First-principles data

Compound  Symmetry  System  Functional  Remark  Result
zircon-type VScO₄  I4₁/amd, tetragonal  P on the vanadium site (P_V), 1 of 6 replaced  rSCAN  doubtful: it includes the strain energy of another functional's geometry  energy of substitution -0.3 eV
MoPt4Ni3  C2/m  Co substituting for Ni (next to 4 Mo and 8 Pt), 1 in 12  r2SCAN+rVV10  -  density of states N(E) averaged over approximately EF ± 0.4 eV 1.007 states/eV per atom; spin polarization near the Fermi level -32.39 %; largest single-site spin moment (m_max) 1.902 μB
Rb3NbSeSTe2  Cm  -  MS1  -  heat of formation -1.1 eV/atom
NiCoRu₂(112̄0)  P6̄m2, hexagonal  film 6.5 angstroms in thickness  DFT-PBEsol  -  surface energy per unit area 3.2 J m⁻²